Simulation summary

gas-phase negative ion formation via e⁻ + ZrH3Cl → ZrH3 + Cl⁻ by r2SCAN-D4//ωB97X-D3(BJ) (remark: not checked against measurements) => 0 K thermochemical threshold energy 1.73 eV
gas-phase dissociative electron attachment e⁻ + MoCp2(OH)2 → MoCp2(OH) + OH⁻ by r2SCAN-D4//ωB97X-D3(BJ) (remark: not checked against measurements) => 0 K thermochemical threshold energy 1.43 eV
gas-phase reaction e + GeCl2(CO) → GeCl(CO) + Cl⁺ + 2e by r2SCAN-D4//ωB97X-D3(BJ) (remark: not checked against measurements) => 0 K thermochemical threshold energy 16.54 eV
gas-phase dissociative electron attachment e⁻ + CoMe(CO)2 → Co(CO)2 + CH3⁻ by ωB97M-V//ωB97X-D3(BJ) (remark: not checked against measurements; the double hybrid and the other functionals disagree) => 0 K thermochemical threshold energy 1.91 eV
gas-phase dissociative electron attachment e⁻ + YMe2(OH) → YMe(OH)⁻ + CH3 by ωB97M-V//ωB97X-D3(BJ) (remark: not checked against measurements) => 0 K thermochemical threshold energy 2.03 eV
the gas-phase ion-pair formation e⁻ + CoMe(CO)2 → CoMe(CO)⁻ + CO⁺ + e⁻ by PBE0-D3(BJ)//ωB97X-D3(BJ) (remark: not checked against measurements) => 0 K thermochemical threshold energy 13.86 eV
the gas-phase dissociative ionization e⁻ + AlMe(NH2) → Al(NH2)⁺ + CH3 + 2 e⁻ by CCSD(T)//ωB97X-D3(BJ) (remark: not checked against measurements) => 0 K thermochemical threshold energy 10.10 eV
the gas-phase dissociative electron attachment e⁻ + MeCN → CH2CN + H⁻, parent molecule: acetonitrile by r2SCAN-D4//ωB97X-D3(BJ) (remark: not checked against measurements) => 0 K thermochemical threshold energy 3.11 eV
reaction CH2Cl(g) + e⁻ → CH2⁺(g) + Cl(g) + 2e⁻ by r2SCAN-D4//ωB97X-D3(BJ) (remark: not checked against measurements) => 0 K thermochemical threshold energy 14.64 eV
electron-induced ion-pair dissociation of gaseous GeCl3(OSiH3) into the GeCl3⁻ anion and a rearranged SiH3O⁺ cation by B2GP-PLYP-D3(BJ)//ωB97X-D3(BJ) (remark: not checked against measurements) => 0 K thermochemical threshold energy 6.74 eV
gas-phase dissociative electron attachment e⁻ + Et2S2 → CH3CHSSCH2CH3 + H⁻, parent molecule: diethyl disulfide by ωB97M-V//ωB97X-D3(BJ) (remark: not checked against measurements) => 0 K thermochemical threshold energy 3.21 eV
the gas-phase dissociative ionization e⁻ + FeI(CO)2 → FeI(CO) + CO⁺ + 2 e⁻ by B2GP-PLYP-D3(BJ)//ωB97X-D3(BJ) (remark: not checked against measurements) => 0 K thermochemical threshold energy 14.60 eV